## rhombohedral double perovskite Ba₂BiSbO₆
DFT (PBEsol) results
mixing energy relative to BaBiO₃ and BaSbO₃ in the R3̄ structure: -118.0 meV atom⁻¹